According to PBEsol, TiNi6Ge6 [P6/mmm, #191] has a density of states within about 0.4 eV of the Fermi level of 0.637 states/eV per atom, a spin polarisation near the Fermi level of -0.81 %, a shear modulus (Hill average) of 77.82 GPa, a Young's modulus (Hill average) of 202.8 GPa, an elastic constant C11 of 251.5 GPa and an elastic constant C12 of 117.2 GPa.
According to HSE06, Ta substituting for Pu in PuIr2 [Fd-3m] (1 in 8) has a density of states within about 0.4 eV of the Fermi level of 0.597 states/eV per atom, a spin polarisation near the Fermi level of 15.08 %, a net spin moment of the cell of 34.8 μB and a largest spin moment on one atom of 4.843 μB.